With DFT (LDA), we obtain for MnFe6Co (P4/mmm) (P4/mmm order with 100% unlike pairs) a density of states within about 0.4 eV of the Fermi level of 1.217 states/eV per atom, a spin polarisation near the Fermi level of 19.47 % and a largest spin moment on one atom of 2.261 μB.